Computed values

hydroxylated hexagonal La2O3(0001), with 10.0 OH per nm², C atom (bonded to H and 2 C; one of 5 alike) of intact adsorbed aniline, coverage 0.83 per nm² by r2SCAN ΔSCF on r2SCAN+rVV10 geometries (remark: not checked against measurements; one of several forms of this termination; the surface is metastable, as it has a lower form; a bond of the surface opens) -> initial-state part of the C 1s shift (relative to C bonded to H and 2 C in gaseous aniline, a mean over 5 such atoms) 0.16 eV
uncovered (100) face of Si0.5Ge0.5, reconstructed into asymmetric dimers with primitive (2×2) periodicity, C atom (in C8H13Pt; bonded to H, 2 C and Pt) of reacted Pt(MeCp)Me3 (split into C8H13Pt (on Ge and Si) and CH3 (on Si)), adsorbate coverage of 0.82 per nm² by r2SCAN ΔSCF on r2SCAN+rVV10 geometries (remark: not checked against measurements; one random arrangement of the alloy; other products may be lower) -> initial-state part of the C 1s shift (relative to C bonded to H, 2 C and Pt in gaseous Pt(MeCp)Me3, C-C 1.43 Å, C-Pt 2.33 Å) 0.98 eV
HfO2(-111) (monoclinic, hydroxylated, 2.3 terminal OH nm⁻² + 2.3 bridging OH nm⁻²), C atom (bonded to 3 H and C; one of 3 alike) of intact adsorbed dicobalt hexacarbonyl tert-butylacetylene, adsorbate coverage of 0.76 per nm² by r2SCAN ΔSCF on r2SCAN+rVV10 geometries (remark: not checked against measurements) -> initial-state part of the C 1s shift (relative to C bonded to 3 H and C in gaseous CCTBA) 0.59 eV
pristine molybdenum (110) substrate, C atom (bonded to 3 H and N; one of 6 alike) of intact adsorbed HfCp(NMe2)3, adsorbate coverage of 0.89 per nm² by r2SCAN ΔSCF on r2SCAN+rVV10 geometries (remark: not checked against measurements; partly dissociated, with a bond stretched by over 18%) -> initial-state part of the C 1s shift (relative to C bonded to 3 H and N in gaseous HfCp(NMe2)3, after adding the adsorbate-free surface's work function) 1.35 eV
pristine platinum (111) substrate, C atom (in C9H15Pt; bonded to 3 H and Pt; 5.8 Å above the adsorbate-free surface's top heavy atom; one of 2 alike) of the adsorbed product of the step Pt(MeCp)Me3 → C9H15Pt* + H* (Pt(MeCp)Me3 dissociates at a C-H bond of the ring's methyl), adsorbate coverage of 0.94 per nm² by r2SCAN ΔSCF on r2SCAN+rVV10 geometries (remark: not checked against measurements; the program warned about the relaxation's electronic state; the product may have lower forms) -> initial-state part of the C 1s shift (relative to C bonded to 3 H and Pt in gaseous Pt(MeCp)Me3, after adding the adsorbate-free surface's work function) 2.61 eV
bare, unpassivated (110) NiAl, C atom (in a molecule with no bond to the surface; bonded to 3 H and Pt; one of 3 alike) of intact adsorbed Pt(MeCp)Me3, adsorbate coverage of 1.08 per nm² by r2SCAN ΔSCF on r2SCAN+rVV10 geometries (remark: not checked against measurements) -> initial-state part of the C 1s shift (relative to C bonded to 3 H and Pt in gaseous Pt(MeCp)Me3, after adding the adsorbate-free surface's work function) 0.72 eV
hydroxylated α-Al2O3(0001), with 15.3 bridging OH per nm², C atom (bonded to O and 2 C; one of 6 alike) of intact adsorbed In(acac)3, coverage 0.73 per nm² by r2SCAN ΔSCF on r2SCAN+rVV10 geometries (remark: not checked against measurements) -> initial-state part of the C 1s shift (relative to C bonded to O and 2 C in gaseous In(acac)3) -0.05 eV